First-principles data

protolytic ligand substitution of MoCl4(g) with (CH3)3CNH2(g) that produces Mo((CH3)3CNH)Cl3(g) and releases HCl(g) / transition-state theory with Eckart tunneling on ωB97M-V//ωB97X-D3(BJ) (remark: this method missed its lab check on rates) / log₁₀[k_∞(100 °C)/(cm³ molec⁻¹ s⁻¹)]: -19.3 / log₁₀[k_∞(200 °C)/(cm³ molec⁻¹ s⁻¹)]: -18.3 / log₁₀[k_∞(300 °C)/(cm³ molec⁻¹ s⁻¹)]: -17.7 / log₁₀[k_∞(400 °C)/(cm³ molec⁻¹ s⁻¹)]: -17.1
gas-phase Si2H6 activation by Rh(CH2CHCH2)(CO) through oxidative addition to yield Rh(CH2CHCH2)(SiH3)2(CO) / transition-state theory with Eckart tunneling on r2SCAN-D4//ωB97X-D3(BJ) (remark: the same calculation in ωB97M-V missed its lab check on rates; in ωB97M-V at 300 °C it's limited by collisions, so only an upper bound; overstated, as the saddle lies below the reactants; may be far slower at low pressure) / log₁₀[k_∞(100 °C)/(cm³ molec⁻¹ s⁻¹)]: -9.5 / log₁₀[k_∞(200 °C)/(cm³ molec⁻¹ s⁻¹)]: -9.4 / log₁₀[k_∞(300 °C)/(cm³ molec⁻¹ s⁻¹)]: -9.4 / log₁₀[k_∞(400 °C)/(cm³ molec⁻¹ s⁻¹)]: -9.4
gas-phase oxidative addition Rh(EtCp)(CO) + NH3 → RhH(EtCp)(NH2)(CO) / transition-state theory with Eckart tunneling on r2SCAN-D4//ωB97X-D3(BJ) (remark: the same calculation in ωB97M-V missed its lab check on rates; may be far slower at low pressure; the pair may be trapped as a complex) / log₁₀[k_∞(100 °C)/(cm³ molec⁻¹ s⁻¹)]: -11.5 / log₁₀[k_∞(200 °C)/(cm³ molec⁻¹ s⁻¹)]: -12.1 / log₁₀[k_∞(300 °C)/(cm³ molec⁻¹ s⁻¹)]: -12.4 / log₁₀[k_∞(400 °C)/(cm³ molec⁻¹ s⁻¹)]: -12.5
homogeneous gas-phase silylation step SiH3N(CH3)2 + SiHCl3 → CH3N(CH3)SiH2SiCl3 + H2 / transition-state theory with Eckart tunneling on PBE0-D3(BJ)//ωB97X-D3(BJ) (remark: not checked against measurements) / log₁₀[k_∞(100 °C)/(cm³ molec⁻¹ s⁻¹)]: -41.0 / log₁₀[k_∞(200 °C)/(cm³ molec⁻¹ s⁻¹)]: -35.7 / log₁₀[k_∞(300 °C)/(cm³ molec⁻¹ s⁻¹)]: -32.1 / log₁₀[k_∞(400 °C)/(cm³ molec⁻¹ s⁻¹)]: -29.6
vapor-phase conversion of MoOCl3 and Si2H6 into MoH(O)Cl2 and SiH3SiH2Cl by exchange of ligands / transition-state theory with Eckart tunneling on r2SCAN-D4//ωB97X-D3(BJ) (remark: not checked against measurements) / log₁₀[k_∞(100 °C)/(cm³ molec⁻¹ s⁻¹)]: -22.9 / log₁₀[k_∞(200 °C)/(cm³ molec⁻¹ s⁻¹)]: -21.2 / log₁₀[k_∞(300 °C)/(cm³ molec⁻¹ s⁻¹)]: -20.1 / log₁₀[k_∞(400 °C)/(cm³ molec⁻¹ s⁻¹)]: -19.3
vapor-phase conversion of InCl3 and CH3 into InCl2 and CH3Cl by an abstraction mechanism / transition-state theory with Eckart tunneling on PBE0-D3(BJ)//ωB97X-D3(BJ) / log₁₀[k_∞(100 °C)/(cm³ molec⁻¹ s⁻¹)]: -17.0 / log₁₀[k_∞(200 °C)/(cm³ molec⁻¹ s⁻¹)]: -15.8 / log₁₀[k_∞(300 °C)/(cm³ molec⁻¹ s⁻¹)]: -15.1 / log₁₀[k_∞(400 °C)/(cm³ molec⁻¹ s⁻¹)]: -14.6
the gas-phase ligand exchange NbF5 + SiH2Cl2 → NbHF4 + SiHCl2F / transition-state theory with Eckart tunneling on r2SCAN-D4//ωB97X-D3(BJ) (remark: not checked against measurements) / log₁₀[k_∞(100 °C)/(cm³ molec⁻¹ s⁻¹)]: -23.2 / log₁₀[k_∞(200 °C)/(cm³ molec⁻¹ s⁻¹)]: -21.5 / log₁₀[k_∞(300 °C)/(cm³ molec⁻¹ s⁻¹)]: -20.3 / log₁₀[k_∞(400 °C)/(cm³ molec⁻¹ s⁻¹)]: -19.4
homogeneous gas-phase silylation step Ti(CH3)Cl3 + SiH4 → Ti(SiH3)Cl3 + CH4 / transition-state theory with Eckart tunneling on PBE0-D3(BJ)//ωB97X-D3(BJ) (remark: not checked against measurements) / log₁₀[k_∞(100 °C)/(cm³ molec⁻¹ s⁻¹)]: -27.3 / log₁₀[k_∞(200 °C)/(cm³ molec⁻¹ s⁻¹)]: -24.3 / log₁₀[k_∞(300 °C)/(cm³ molec⁻¹ s⁻¹)]: -22.3 / log₁₀[k_∞(400 °C)/(cm³ molec⁻¹ s⁻¹)]: -20.9
gas-phase reaction SiCl3(CH2CH2CH3) + Si(OH)2(OSiH3)2 → Si(OH)(OSiH3)2(OSiCl2(CH2CH2CH3)) + HCl, second reactant: a molecular model of a geminal silanol; surface modeled: silica / transition-state theory with Eckart tunneling on PBE0-D3(BJ)//ωB97X-D3(BJ) (remark: not checked against measurements; part of the path wasn't followed, so the barrier may be higher) / log₁₀[k_∞(100 °C)/(cm³ molec⁻¹ s⁻¹)]: -24.8 / log₁₀[k_∞(200 °C)/(cm³ molec⁻¹ s⁻¹)]: -23.3 / log₁₀[k_∞(300 °C)/(cm³ molec⁻¹ s⁻¹)]: -22.3 / log₁₀[k_∞(400 °C)/(cm³ molec⁻¹ s⁻¹)]: -21.5
gas-phase reaction Si(CH3)3(OCH3) + cyclo[OSiH2OSiH2OSiH2OSiH2] → Si(CH3)3(OSiH2OSiH2OSiH2OSiH2OCH3), second reactant: a molecular model of a siloxane ring of four Si; surface modeled: silica / transition-state theory with Eckart tunneling on PW6B95-D3(BJ)//ωB97X-D3(BJ) (remark: not checked against measurements) / log₁₀[k_∞(100 °C)/(cm³ molec⁻¹ s⁻¹)]: -31.0 / log₁₀[k_∞(200 °C)/(cm³ molec⁻¹ s⁻¹)]: -28.1 / log₁₀[k_∞(300 °C)/(cm³ molec⁻¹ s⁻¹)]: -26.2 / log₁₀[k_∞(400 °C)/(cm³ molec⁻¹ s⁻¹)]: -24.8
gas-phase SiH4 activation by RhCl(CO)2 through oxidative addition to yield RhH(SiH3)Cl(CO)2 / transition-state theory with Eckart tunneling on r2SCAN-D4//ωB97X-D3(BJ) (remark: the same calculation in ωB97M-V missed its lab check on rates; in ωB97M-V at 300 °C it's limited by collisions, so only an upper bound; a lower saddle may exist; overstated, as the saddle lies below the reactants; may be far slower at low pressure) / log₁₀[k_∞(100 °C)/(cm³ molec⁻¹ s⁻¹)]: -9.4 / log₁₀[k_∞(200 °C)/(cm³ molec⁻¹ s⁻¹)]: -9.3 / log₁₀[k_∞(300 °C)/(cm³ molec⁻¹ s⁻¹)]: -9.3 / log₁₀[k_∞(400 °C)/(cm³ molec⁻¹ s⁻¹)]: -9.3
gas-phase protolysis Rh(C2H4)2(acac) + HCOOH → Rh(C2H4)2(HCOO) + Hacac, Hacac: acetylacetone (enol), acac: acetylacetonate / transition-state theory with Eckart tunneling on ωB97M-V//ωB97X-D3(BJ) (remark: this method missed its lab check on rates) / log₁₀[k_∞(100 °C)/(cm³ molec⁻¹ s⁻¹)]: -14.6 / log₁₀[k_∞(200 °C)/(cm³ molec⁻¹ s⁻¹)]: -14.3 / log₁₀[k_∞(300 °C)/(cm³ molec⁻¹ s⁻¹)]: -14.3 / log₁₀[k_∞(400 °C)/(cm³ molec⁻¹ s⁻¹)]: -14.3